cadmium silicon phosphide chalcopyrite, +1% uniaxial strain along [100]; r2SCAN+D3(BJ); average volume per atom 21.0 Å^3/atom
tetragonal CdPt5P in P4/mmm; optB86b-vdW; average volume per atom 15.9 Å^3/atom